Calculated properties

At the N12 level, BiAs7S12 (Pm) (remark: doubtful: it includes the strain energy of another functional's geometry) shows a ΔH_f of -0.08 eV/atom.